Calculated properties

Within HSE, one Cl atom replacing one O atom in amorphous In-Zn oxide (In:Zn atomic ratio 1:2) (O site with bond lengths of 1.96, 2.03 Å (O–Zn) and 2.06, 2.46 Å (O–In) before defect formation, ε_F at the CBM, μ = ½E(Cl2) and ½E(O2)) (remark: a learned potential made the glass; not checked against measurements; one site in one model; a lower form of another sort isn't counted) is found to have an energy of formation for charge state +1 of 1.05 eV.
Within rev-vdW-DF2//r2SCAN+rVV10, the reaction Ga (adatom) + Si (top layer) → Ga (top layer) + Si (adatom) (an adatom's exchange into the top layer) on clean Si(001) 2×1 (2.36 nm² slab cell) (remark: not checked against measurements; a bare dimer is flat rather than buckled in some state) is found to have an activation energy of 1.38 eV and a reverse activation barrier E_a(rev) of 0.70 eV.
Within r²SCAN, SiC (#186) (polytype 4H, tensile axis [2-1-10], other σ_ij = 0) is found to have an effective elastic modulus of the slowest sound wave at tensile strain ε = 22.5% of 41.4 GPa.
the gas-phase dissociation IrHCl⁺ → IrCl⁺ + H was studied in ωB97M-V//ωB97X-D3(BJ) (remark: not checked against measurements), where its energy change on dissociation at 0 K equals 2.79 eV.
Within r2SCAN+rVV10, polar orthorhombic HfO2 with Sn substituting for 6.25% of the cations ((001) thin film under +2% biaxial strain, one quasirandom Hf30Sn2O64 supercell) (remark: not checked against measurements) is found to have a unit-cell edge length a of 5.340 Å, a cell length b of 5.116 Å and a lattice constant c of 4.997 Å.
Within r2SCAN + defect scattering theory, a niobium substitutional on silicon in TiSi2 (#70) (a < b < c) (remark: not checked against measurements) is found to have a Δρ_0,avg/c in the dilute limit of 29.9 μΩ cm per at.%, a dilute-limit defect resistivity per at.% for current along a of 28.8 μΩ cm per at.%, a dρ_0,b/dc (c → 0) of 29.8 μΩ cm per at.% and a specific residual resistivity along the c axis (dilute limit) of 31.1 μΩ cm per at.%.
Within harmonic transition-state theory on r2SCAN+rVV10//rev-vdW-DF2, the reaction NH3* + O* → NH2* + OH* on the Rh(211) surface (remark: the same calculation in rev-vdW-DF2 missed its lab check on barriers; a lower minimum lies just before the saddle; the slab's lower magnetic state isn't used) is found to have a 200 °C forward rate constant per site at unit coverages, log10(k/s⁻¹) of 5.2, a 300 °C forward rate constant per site at unit coverages, log10(k/s⁻¹) of 6.4 and a 400 °C forward rate constant per site at unit coverages, log10(k/s⁻¹) of 7.2.
Within r2SCAN+rVV10, the reaction SiH4(g) → SiH3* + H* (dissociative adsorption; SiH3 goes to the P atom and H to the Ga atom) at the two atoms of one dimer (bare Ga and bare P) on bare GaP (001) slab with a mixed-dimer 2×4 reconstruction (2.36 nm² slab cell) (remark: this method missed its lab check on barriers) is found to have a forward reaction barrier from the adsorbed state of 0.59 eV, an E_TS − E(separated reactants) of 0.34 eV, a reverse activation barrier E_a(rev) of 1.26 eV and an overall energy barrier (largest rise from any state to a later one) of 0.59 eV.
A Hf atom (bonded to 6 O at 2.07 to 2.28 Å; 5.4 Å into the monoclinic HfO2(010) from the electrode's outer plane) in a stack of monoclinic HfO2(010) between TiN(001) electrodes was studied in r²SCAN (remark: one small model of the interface; the stack has a lower, rebuilt form), where its Bader partial charge q of hafnium (ground state) equals 2.37 e.
Within PBE0-D3(BJ)//ωB97X-D3(BJ), the gas-phase dissociative ionization e⁻ + GeMe3(NH2) → GeMe2(NH2) + CH3⁺ + 2 e⁻ (remark: not checked against measurements) is found to have a thermodynamic threshold energy at 0 K of 13.21 eV.
Within HSE, a silicon substitutional on hafnium adjacent to an oxygen-site vacancy in baddeleyite-type HfO2 (most stable configuration of each charge state) (remark: not checked against measurements) is found to have a min eig(P_ij), elastic dipole tensor, q = +2, E_F − E_VBM = 0 (positive for expansion) of -15.9 eV, a P_2 (principal elastic dipole components ordered P_1 ≤ P_2 ≤ P_3, positive = expansive), q = +2, E_F = E_VBM of -5.1 eV and a maximum eigenvalue of the elastic dipole tensor P_ij for q = +2 and E_F = E_VBM (positive = expansive) of 11.8 eV.
Within HSE06 on r2SCAN geometries, the 24 Ga atoms in a-InGaZnO4 at a low density of 4.75 g/cm³ (undefected host, quenched structure no. 8) (remark: such values missed their lab check; a learned potential made the glass) is found to have a mean absolute ⁷¹Ga quadrupolar coupling constant C_Q over all sites of 18.3 MHz and a mean absolute ⁷¹Ga C_Q of the 23 GaO4 sites of 17.9 MHz.